Computed values

ordered Ga₁.₅Al₀.₅O₃ in Cm, uniaxial strain ε = +1.2% along [100]; PBE; hole conductivity effective mass (directional harmonic mean): 3.304 mₑ
ordered AlSe₀.₅S₀.₅ in R3m; PBE+D3(BJ); hole conductivity effective mass (directional harmonic mean): 0.506 mₑ; shear modulus (VRH average): 19.53 GPa; Young's modulus (Voigt–Reuss–Hill average): 48.82 GPa; c11: 102.7 GPa; c12: 27.00 GPa
alpha-GdB₃O₆; PBEsol; hole conductivity effective mass (directional harmonic mean): 2.017 mₑ; highest spin magnetic moment among all atomic sites: 6.796 μB
ZnAl₂HfO₆ in P3̄m1; optB88-vdW; hole conductivity effective mass (directional harmonic mean): 1.760 mₑ
Cu₂HfWO₆ in R3̄; LDA (remark: doubtful); hole conductivity effective mass (directional harmonic mean): 2.136 mₑ
ordered In₂Sn₀.₅Si₀.₅O₅ in Amm2; LDA; hole conductivity effective mass (directional harmonic mean): 2.824 mₑ
ordered In₀.₂₅Ga₀.₅Al₀.₂₅Se in P3m1, biaxially strained by +1% in the (0001) plane; LDA; hole conductivity effective mass (directional harmonic mean): 0.173 mₑ
KScHf₂O₆ in Amm2; PBEsol; hole conductivity effective mass (directional harmonic mean): 1.716 mₑ